Calculated properties

Q: What does r2SCAN + spin-orbit coupling give for LiRh3 (space group Imm2, orthorhombic) (remark: not checked against measurements)?
A: The EPC constant λ is 0.413, the λtr along the a axis is 0.475, the λtr along the b axis is 0.429, the transport EPC constant λtr (c axis) is 0.441 and the ω_log is 19.2 meV.